{"compound": "Al3Hf", "space_group": "I4/mmm", "system": "unsupported 2.96-nm-thick nanosheet with (101) faces, made, D0₂₂ structure, 33 atomic layers, Al-terminated on both faces with the cut 0.90 Å above the next Al layer, 300 K, current along [1-1-1]", "method": "RPBE on rescaled r²SCAN geometries", "remark": "not checked against measurements; partly reconstructed from the ideal cut", "ballistic electrical conductance per unit width with a rigid -0.2 eV shift of the Fermi level [G₀/nm]": 17.5, "ballistic electrical conductance per unit width with a rigid -0.1 eV shift of the Fermi level [G₀/nm]": 16.2, "ballistic electrical conductance per unit width with a rigid +0.1 eV shift of the Fermi level [G₀/nm]": 13.4, "ballistic electrical conductance per unit width with a rigid +0.2 eV shift of the Fermi level [G₀/nm]": 11.9}
{"compound": "Al3Sc", "space_group": "Pm-3m", "system": "unsupported 1.3-nm-thick nanosheet with (110) faces, made, 9 atomic layers, Al-terminated on both sides, ordered H adlayer of 4.2 atoms/nm² on the top surface, T = 300 K, transport along [001]", "method": "PBEsol on rescaled r²SCAN geometries", "remark": "not checked against measurements", "ballistic electrical conductance per unit width with a rigid -0.2 eV shift of the Fermi level [G₀/nm]": 9.11, "ballistic electrical conductance per unit width with a rigid -0.1 eV shift of the Fermi level [G₀/nm]": 10.2, "ballistic electrical conductance per unit width with a rigid +0.1 eV shift of the Fermi level [G₀/nm]": 9.03, "ballistic electrical conductance per unit width with a rigid +0.2 eV shift of the Fermi level [G₀/nm]": 9.04}
{"compound": "Pd2Al3", "space_group": "P-3m1", "system": "unsupported 0.42-nm-thick nanosheet with (11-20) faces, made, number of atomic layers: 2, T: 300 K, transport axis: [0001]", "method": "PBEsol + non-self-consistent spin-orbit coupling on rescaled r²SCAN geometries", "remark": "not checked against measurements", "G_ball/W [G₀/nm]": 5.33, "ballistic conductance per unit cross-sectional area [×10¹⁵ S/m²]": 0.980, "ballistic conductance per unit area relative to bulk": 2.18, "ratio of electrical conductivity to that of the bulk for a common constant relaxation time": 1.41}
{"compound": "NbP", "space_group": "I41md", "system": "unsupported 0.67-nm-thick nanosheet with (100) faces, made, slab of 4 atomic layers, ordered F adlayer (2.6 atoms/nm²) on the top surface, 300 K, transport along [010]", "method": "PBEsol on rescaled r²SCAN geometries", "remark": "not checked against measurements", "G_ball/W [G₀/nm]": 3.34, "ballistic conductance per unit cross-sectional area [×10¹⁵ S/m²]": 0.389, "ballistic conductance per unit area relative to bulk": 6.04, "ratio of electrical conductivity to that of the bulk for a common constant relaxation time": 3.10, "ballistic conductance normalised by that of the bare film for the same transport direction": 0.802}
{"compound": "OsAl", "space_group": "Pm-3m", "system": "unsupported 4.03-nm-thick nanosheet with (110) faces, made, number of atomic layers: 19, T: 300 K, transport axis: [1-10]", "method": "r²SCAN", "remark": "not checked against measurements", "ballistic electrical conductance per unit width with a rigid -0.2 eV shift of the Fermi level [G₀/nm]": 52.1, "ballistic electrical conductance per unit width with a rigid -0.1 eV shift of the Fermi level [G₀/nm]": 50.1, "ballistic electrical conductance per unit width with a rigid +0.1 eV shift of the Fermi level [G₀/nm]": 47.2, "ballistic electrical conductance per unit width with a rigid +0.2 eV shift of the Fermi level [G₀/nm]": 45.1}
{"compound": "NbAs", "space_group": "I41md", "system": "unsupported 0.69-nm-thick nanosheet with (100) faces, made, slab of 4 atomic layers, ordered O adlayer (2.4 atoms/nm²) on the top surface, 300 K, transport along [001]", "method": "r²SCAN", "remark": "not checked against measurements; a slightly lower magnetic state may exist", "ballistic electrical conductance per unit width with a rigid -0.2 eV shift of the Fermi level [G₀/nm]": 1.03, "ballistic electrical conductance per unit width with a rigid -0.1 eV shift of the Fermi level [G₀/nm]": 0.946, "ballistic electrical conductance per unit width with a rigid +0.1 eV shift of the Fermi level [G₀/nm]": 1.25, "ballistic electrical conductance per unit width with a rigid +0.2 eV shift of the Fermi level [G₀/nm]": 1.57}
{"compound": "TiSi2", "space_group": "Fddd", "system": "free-standing 1.24 nm thick (010) film, with a the shortest axis and c the longest, 18 atomic layers, both faces Si-terminated and cut 0.72 Å above the next Ti layer, with 4.9 N atoms/nm² adsorbed in an ordered layer on the top face, 300 K, current along [10-1]", "method": "r²SCAN", "remark": "not checked against measurements; partly reconstructed from the ideal cut", "G_ball/W [G₀/nm]": 5.57, "ballistic conductance per unit cross-sectional area [×10¹⁵ S/m²]": 0.350, "ballistic conductance per unit area relative to bulk": 0.600, "ratio of electrical conductivity to that of the bulk for a common constant relaxation time": 0.439, "ballistic conductance normalised by that of the bare film for the same transport direction": 0.757}
{"compound": "Ni2Al3", "space_group": "P-3m1", "system": "unsupported 1.2-nm-thick nanosheet with (11-20) faces, made, number of atomic layers: 6, T: 300 K, transport axis: [0001]", "method": "PBEsol on rescaled r²SCAN geometries", "remark": "not checked against measurements", "ballistic electrical conductance per unit width with a rigid -0.2 eV shift of the Fermi level [G₀/nm]": 10.5, "ballistic electrical conductance per unit width with a rigid -0.1 eV shift of the Fermi level [G₀/nm]": 9.85, "ballistic electrical conductance per unit width with a rigid +0.1 eV shift of the Fermi level [G₀/nm]": 8.58, "ballistic electrical conductance per unit width with a rigid +0.2 eV shift of the Fermi level [G₀/nm]": 8.65}